{"formula": "PdMg11La", "sg": "C2/m", "xc": "r2SCAN", "stiffness coefficient c11 [GPa]": 79.6, "stiffness coefficient c12 [GPa]": 27.8, "stiffness coefficient c13 [GPa]": 24.4, "stiffness coefficient c22 [GPa]": 78.7, "stiffness coefficient c23 [GPa]": 33.3, "stiffness coefficient c33 [GPa]": 80.7}
{"formula": "FeCrP2O8", "sg": "R3", "xc": "r²SCAN+U", "stiffness coefficient c11 [GPa]": 266, "stiffness coefficient c12 [GPa]": 143, "stiffness coefficient c13 [GPa]": 106, "stiffness coefficient c33 [GPa]": 222, "stiffness coefficient c44 [GPa]": 72.1, "stiffness coefficient c14 [GPa]": 3.0}
{"formula": "V5Mo4Pd", "sg": "P4/mmm", "xc": "r2SCAN", "stiffness coefficient c11 [GPa]": 364, "stiffness coefficient c12 [GPa]": 162, "stiffness coefficient c13 [GPa]": 143, "stiffness coefficient c33 [GPa]": 352, "stiffness coefficient c44 [GPa]": 50.3, "stiffness coefficient c66 [GPa]": 48.4}
{"formula": "RhCoScSi2", "sg": "I-4m2", "xc": "r2SCAN", "stiffness coefficient c11 [GPa]": 273, "stiffness coefficient c12 [GPa]": 135, "stiffness coefficient c13 [GPa]": 107, "stiffness coefficient c33 [GPa]": 307, "stiffness coefficient c44 [GPa]": 88.0, "stiffness coefficient c66 [GPa]": 125}
{"formula": "CoMnO4", "sg": "Pmc21", "xc": "r²SCAN+U+rVV10", "stiffness coefficient c11 [GPa]": 356, "stiffness coefficient c12 [GPa]": 84.1, "stiffness coefficient c13 [GPa]": 22.1, "stiffness coefficient c22 [GPa]": 348, "stiffness coefficient c23 [GPa]": 21.3, "stiffness coefficient c33 [GPa]": 48.2}
{"formula": "SnHgCu2Se3S", "sg": "Cm", "xc": "r2SCAN", "stiffness coefficient c44 [GPa]": 30.7, "stiffness coefficient c55 [GPa]": 30.0, "stiffness coefficient c66 [GPa]": 13.6, "stiffness coefficient c15 [GPa]": -0.6, "stiffness coefficient c25 [GPa]": 0.5, "stiffness coefficient c35 [GPa]": -0.3}
{"formula": "Hg3MgTe4", "sg": "Pmn2_1", "xc": "r²SCAN+rVV10", "stiffness coefficient c44 [GPa]": 10.5, "stiffness coefficient c55 [GPa]": 10.4, "stiffness coefficient c66 [GPa]": 11.2}
{"formula": "MgZr2Zn6", "sg": "P6/mmm", "xc": "r2SCAN", "stiffness coefficient c11 [GPa]": 192, "stiffness coefficient c12 [GPa]": 52.1, "stiffness coefficient c13 [GPa]": 62.3, "stiffness coefficient c33 [GPa]": 138, "stiffness coefficient c44 [GPa]": 64.2}
{"formula": "AgCuSe2", "sg": "C2/m", "xc": "r2SCAN", "stiffness coefficient c44 [GPa]": 12.0, "stiffness coefficient c55 [GPa]": 16.8, "stiffness coefficient c66 [GPa]": 2.9, "stiffness coefficient c15 [GPa]": -6.0, "stiffness coefficient c25 [GPa]": 6.3, "stiffness coefficient c35 [GPa]": 2.4}
{"formula": "Ir2SnSb", "sg": "Pmc21", "xc": "r2SCAN", "stiffness coefficient c44 [GPa]": 88.1, "stiffness coefficient c55 [GPa]": 93.7, "stiffness coefficient c66 [GPa]": 57.5}
{"formula": "CsRbTe5", "sg": "Cm", "xc": "r²SCAN+rVV10", "stiffness coefficient c46 [GPa]": -5.0}
{"formula": "Lu2RaF8", "sg": "C2/m", "xc": "r2SCAN", "stiffness coefficient c46 [GPa]": -7.8}
{"formula": "BaZnGa2Al", "sg": "I-4m2", "xc": "r2SCAN", "stiffness coefficient c11 [GPa]": 104, "stiffness coefficient c12 [GPa]": 21.4, "stiffness coefficient c13 [GPa]": 40.9, "stiffness coefficient c33 [GPa]": 86.2, "stiffness coefficient c44 [GPa]": 52.6, "stiffness coefficient c66 [GPa]": 37.2}
{"formula": "Pd2Ni2TiZrHfAs4", "sg": "Pm", "xc": "r2SCAN", "stiffness coefficient c11 [GPa]": 205, "stiffness coefficient c12 [GPa]": 103, "stiffness coefficient c13 [GPa]": 90.9, "stiffness coefficient c22 [GPa]": 220, "stiffness coefficient c23 [GPa]": 108, "stiffness coefficient c33 [GPa]": 251}
{"formula": "SnNb4GeC2", "sg": "P-6m2", "xc": "r2SCAN", "stiffness coefficient c11 [GPa]": 269, "stiffness coefficient c12 [GPa]": 111, "stiffness coefficient c13 [GPa]": 160, "stiffness coefficient c33 [GPa]": 270, "stiffness coefficient c44 [GPa]": 128}
{"formula": "Be5Pt", "sg": "F-43m", "xc": "r2SCAN", "stiffness coefficient c11 [GPa]": 418, "stiffness coefficient c12 [GPa]": 51.8, "stiffness coefficient c44 [GPa]": 169}
{"formula": "InCu3Ni2", "sg": "P6/mmm", "xc": "r2SCAN", "stiffness coefficient c11 [GPa]": 237, "stiffness coefficient c12 [GPa]": 126, "stiffness coefficient c13 [GPa]": 86.6, "stiffness coefficient c33 [GPa]": 268, "stiffness coefficient c44 [GPa]": 49.2}
{"formula": "Al2EuSi2", "sg": "P-3m1", "xc": "r2SCAN", "stiffness coefficient c11 [GPa]": 141, "stiffness coefficient c12 [GPa]": 42.9, "stiffness coefficient c13 [GPa]": 31.7, "stiffness coefficient c33 [GPa]": 102, "stiffness coefficient c44 [GPa]": 44.8, "stiffness coefficient c14 [GPa]": 11.6}
{"formula": "TaFeCa2O6", "sg": "P2_1/m", "xc": "r²SCAN+U", "stiffness coefficient c44 [GPa]": 110, "stiffness coefficient c55 [GPa]": 82.4, "stiffness coefficient c66 [GPa]": 96.2, "stiffness coefficient c15 [GPa]": 1.0, "stiffness coefficient c25 [GPa]": -3.7, "stiffness coefficient c35 [GPa]": 4.4}
{"formula": "Mg5Pd6As", "sg": "Cmmm", "xc": "r2SCAN", "stiffness coefficient c44 [GPa]": 59.6, "stiffness coefficient c55 [GPa]": 54.9, "stiffness coefficient c66 [GPa]": 2.2}
{"formula": "AlAuTm", "sg": "Pnma", "xc": "r2SCAN", "stiffness coefficient c44 [GPa]": 75.5, "stiffness coefficient c55 [GPa]": 41.8, "stiffness coefficient c66 [GPa]": 47.4}
{"formula": "Co4Zr4Y5", "sg": "I4/m", "xc": "r2SCAN", "stiffness coefficient c16 [GPa]": -5.0}
{"formula": "La8Ge5As", "sg": "I-4", "xc": "r2SCAN", "stiffness coefficient c16 [GPa]": -0.7}
{"formula": "Sr2IrSi2", "sg": "C2/m", "xc": "r2SCAN", "stiffness coefficient c11 [GPa]": 60.9, "stiffness coefficient c12 [GPa]": 39.3, "stiffness coefficient c13 [GPa]": 28.7, "stiffness coefficient c22 [GPa]": 132, "stiffness coefficient c23 [GPa]": 30.6, "stiffness coefficient c33 [GPa]": 140}
{"formula": "Rh3Mn2Ti", "sg": "P4/mmm", "xc": "r2SCAN", "stiffness coefficient c11 [GPa]": 291, "stiffness coefficient c12 [GPa]": 149, "stiffness coefficient c13 [GPa]": 129, "stiffness coefficient c33 [GPa]": 276, "stiffness coefficient c44 [GPa]": 93.3, "stiffness coefficient c66 [GPa]": 106}
{"formula": "MgZn2-type Re2Tb", "xc": "r2SCAN", "stiffness coefficient c11 [GPa]": 300, "stiffness coefficient c12 [GPa]": 181, "stiffness coefficient c13 [GPa]": 164, "stiffness coefficient c33 [GPa]": 306, "stiffness coefficient c44 [GPa]": 31.0}
{"formula": "C10H8Cl2Cu2N2", "sg": "P2_1/c", "xc": "r²SCAN+rVV10", "stiffness coefficient c46 [GPa]": -0.3}
{"formula": "TaLaBa2O6", "sg": "C2/m", "xc": "r2SCAN", "stiffness coefficient c11 [GPa]": 216, "stiffness coefficient c12 [GPa]": 72.8, "stiffness coefficient c13 [GPa]": 101, "stiffness coefficient c22 [GPa]": 204, "stiffness coefficient c23 [GPa]": 108, "stiffness coefficient c33 [GPa]": 207}
{"formula": "AlMnCrTi", "sg": "F-43m", "xc": "r2SCAN", "stiffness coefficient c11 [GPa]": 229, "stiffness coefficient c12 [GPa]": 94.7, "stiffness coefficient c44 [GPa]": 119}
{"formula": "KLa2NbO6", "sg": "C2/m", "xc": "r2SCAN", "stiffness coefficient c46 [GPa]": -3.4}
{"formula": "ThGeO4", "sg": "I4_1/a", "xc": "r2SCAN", "stiffness coefficient c11 [GPa]": 288, "stiffness coefficient c12 [GPa]": 165, "stiffness coefficient c13 [GPa]": 135, "stiffness coefficient c33 [GPa]": 263, "stiffness coefficient c44 [GPa]": 71.0, "stiffness coefficient c66 [GPa]": 91.4}
{"formula": "2H-MoS2", "xc": "r²SCAN+rVV10", "stiffness coefficient c11 [GPa]": 232, "stiffness coefficient c12 [GPa]": 61.0, "stiffness coefficient c13 [GPa]": 10.4, "stiffness coefficient c33 [GPa]": 48.7, "stiffness coefficient c44 [GPa]": 15.4, "experiment": "C11 = 238 GPa, C13 = 23 GPa, C33 = 52 GPa, C44 = 18.9 GPa (approximate, from bulk shear-mode frequency via linear chain model, Raman interlayer shear mode)"}